DFT results

r²SCAN predicts that a Vac(B) center in h-BN (at the measured lattice, charge -3, atom: B with 3 N at 1.39 to 1.48 Å, 3.4 Å from the defect) has a ground-state Bader charge of B of 2.19 e and a change in B Bader charge relative to the perfect crystal of -0.03 e.

r²SCAN gives Cl substituting for Ti at the coherent interface of C54 TiSi2(001) with O-terminated α-quartz SiO2(0001) (one solute atom per 0.59 nm², matched at 1:1 surface cells, rotated by 0.1°, SiO2 strained by -2.9% and -3.4%, with a the shortest axis and c the longest) (remark: not checked against measurements; an idealized interface, with no sites tried inside the SiO2; may not be fully relaxed; the solute relaxes over 1 Å off that site) a ΔE_seg for the lowest-energy segregation site, bulk TiSi₂ substitutional reference (negative = attractive) of -4.29 eV.

optB88-vdW//r²SCAN+rVV10 predicts that the reaction HfI4 → HfI3* + I* at a full inhibitor layer of butanethiol (bound by BuSH → C4H9S* + ½ H2; 6.1 per nm²) on Cu(111) (clean surface) (A = 1.48 nm² per cell) (remark: not checked against measurements; a higher saddle may lie on the way; an inhibitor lifts off the surface, over an unknown barrier; an unconfirmed saddle; includes a rearrangement of the surface; the inhibitors move aside, over an unknown barrier) has an apparent activation energy relative to the separated reactants of 1.38 eV, a barrier height measured from the adsorbed state of 1.96 eV and an increase in TS energy caused by the inhibitor, relative to the uninhibited surface, each at its best site of 3.34 eV.

CCSD(T)//PBE0-D3(BJ) gives the gas-phase reaction N(CH3)3 → N(CH3)2 + CH3 a reaction enthalpy at 298 K of 327.0 kJ/mol.

HSE06 gives a Vac(Al) center in corundum (Al₂O₃) (charge -1, spin 1, about C1 symmetry, nucleus: Al with 6 O at 1.82 to 1.97 Å, 1.93 Å from the atom with the most spin) (remark: the isotropic part lacks core polarization) a smallest-magnitude principal value of the ²⁷Al hyperfine tensor of -10.1 MHz, an intermediate-magnitude principal value of the ²⁷Al hyperfine tensor of -12.1 MHz and an aluminum-27 A-tensor principal value with the largest magnitude of -12.1 MHz.

RPBE predicts that orthorhombic V₂B₃ (No. 63) (remark: not checked against measurements) has an areal ballistic conductance for transport normal to the (001) plane of 0.858 ×10¹⁵ S/m², an areal ballistic conductance for transport normal to the (100) plane of 0.732 ×10¹⁵ S/m², an areal ballistic conductance for transport normal to the (010) plane of 0.603 ×10¹⁵ S/m², an areal ballistic conductance for transport normal to the (110) plane of 0.729 ×10¹⁵ S/m², an areal ballistic conductance for transport normal to the (101) plane of 0.761 ×10¹⁵ S/m² and an areal ballistic conductance for transport normal to the (011) plane of 0.854 ×10¹⁵ S/m².

transition-state theory on HSE06-D3(BJ)//r²SCAN+rVV10 predicts that the reaction GeH4(g) + Cl* → H* + GeH3Cl(g) (exchange with a surface group; the two bonds swap partners) at a surface Si atom on Cl-covered Si(110) (1.25 nm² cell) (remark: not checked against measurements; includes the strain of a crowded layer) has a log10 r (r in s⁻¹ per free site), from the gas phase at 1 Torr and 400 °C of -13.9, a log10 r (r in s⁻¹ per free site), from the gas phase at 1 Torr and 600 °C of -10.1, a log10 r (r in s⁻¹ per free site), from the gas phase at 1 Torr and 800 °C of -7.6, a log10 r (r in s⁻¹ per free site), from the gas phase at 1 Torr and 1000 °C of -6.0 and a log₁₀ of the first-order rate constant for reaction from the adsorbed state, in s⁻¹, at 400 °C of -6.7.

r²SCAN+rVV10 gives a Cl atom (in AlCl2; bonded to Al, and to Zn of the surface) of the adsorbed product of the step O-H* + AlCl3 → O-AlCl2* + HCl on hydroxylated wz-ZnO(0001) (5.6 μ-OH nm⁻²) (at a coverage of 0.92/nm²) (remark: the slab has an unscreened polarization field; the product may have lower forms) a bond distance R(Cl–Al) of 2.28 Å, a Cl(adsorbate)-Zn(surface) bond distance of 2.47 Å and a z − z(top heavy atom of the adsorbate-free surface) of 1.0 Å.

DD-PBE0 predicts that interstitial O₂ in amorphous In-Ga-O (In:Ga = 1:5) (site beside a cavity, triplet O₂ when q = 0, no metal–O bond at either end, n-type limit with E_F at the CBM, vs. O₂ gas) (remark: a learned potential made the glass; not checked against measurements, and a related check on crystals missed; without dispersion; one site in one model) has an energy of formation for charge state 0 of 1.13 eV, an energy of formation for charge state -1 of -0.25 eV and an energy of formation for charge state -2 of -1.31 eV.

HISS gives a vacancy of O next to a vacancy of O in β-Ga2O3 (C2/m) (on the O site with 3 Ga neighbours at a mean 1.91 Å and the O site with 3 Ga neighbours at a mean 1.87 Å, net spin 1 μB at charge +3 and 0 μB at charge +2, in a metastable form at charge +3) (remark: one charge is never the lowest (negative U); the pair isn't bound at some charges; such values missed their lab check) an emission FWHM at 0 K for electron capture in charge state +3 of 0.55 eV.

r²SCAN+rVV10 gives one Ne atom in F-doped silicon oxide (SiOF) with 7 at.% F (amorphous Si₃₆F₈O₆₈ model) (diffusion bottleneck of a single cell, in an Si8O8 ring, centered 2.38 Å from the closest atom of the guest-free glass, closest contact d(Ne–O) = 2.58 Å) (remark: not checked against measurements; the glass is a bond-switching model) an E_a for permeation (highest transition state on the easiest route through the glass vs. the free gas) of 0.05 eV, a migration barrier from the lowest-energy site to the highest saddle point on the most favorable path through the glass of 0.20 eV and a permeation-barrier zero-point correction ΔE_ZPE of 0.02 eV.

r²SCAN molecular dynamics predicts that the recoil ejection of H from the surface of β-Si3N4(0001) with 6.0 Si-H and 6.0 NH per nm² (PKA: outermost H with 1 H–Si bond to the surface, direction: outward normal, cell: 1.50 nm², temperature: 0 K) (remark: not checked against measurements) has a minimum recoil energy for ejection of 4.22 eV and a ratio of the threshold recoil energy T_th to the fixed-atom removal energy E_rem of 1.03.